DFT results

hydroxylated monoclinic ZrO2(001), with 7.5 bridging OH per nm², etch step *Zr + *OH + HCl(g) → *Zr-Cl + H2O(g) (HCl turning OH into H2O), cell area 1.07 nm²; r²SCAN+rVV10 (remark: not checked against measurements; a better way to the gas may need less); desorption energy of the gaseous product: 1.20 eV
4H-SiC in P6$_3$mc, no. 186, boron substitutional on silicon, 4H structure, h site of the Si sublattice, defect charge -1, 1 × 10^20 defects per cm³, scattering by free carriers omitted; PBEsol (partly with r²SCAN force constants) + T-matrix and Boltzmann transport (remark: the same calculation in r2SCAN missed its lab check on dopants that give free carriers; the defect's scattering is probably a little low); mean phonon-defect scattering rate (2 THz): 0.037 ns⁻¹; mean phonon-defect scattering rate (3 THz): 0.18 ns⁻¹; mean phonon-defect scattering rate (4 THz): 0.55 ns⁻¹; mean phonon-defect scattering rate (6 THz): 2.9 ns⁻¹; mean phonon-defect scattering rate (8 THz): 16 ns⁻¹; mean phonon-defect scattering rate (12 THz): 86 ns⁻¹